DFT results

We ran r2SCAN+rVV10 on Ca₃AsBr₃ [Pm3̄m, No. 221] and found that its Vzz(Ca) is -4.20 ×10²¹ V/m², its quadrupole asymmetry parameter for calcium is 0.00, its modulus of the calcium nuclear quadrupole coupling e²Qq/h is 4.15 MHz, its highest nuclear quadrupole resonance frequency of calcium is 0.888 MHz, its Vzz(As) is 0.00 ×10²¹ V/m² and its Vzz(Br) is -10.7 ×10²¹ V/m².

We ran r²SCAN on La2PdAu3Zn4 [P-4m2] and found that its Vzz(La) is -1.78 ×10²¹ V/m², its quadrupole asymmetry parameter for lanthanum is 0.78, its modulus of the lanthanum nuclear quadrupole coupling e²Qq/h is 8.87 MHz, its highest nuclear quadrupole resonance frequency of lanthanum is 1.78 MHz, its Vzz(Pd) is 8.77 ×10²¹ V/m² and its quadrupole asymmetry parameter for palladium is 0.00.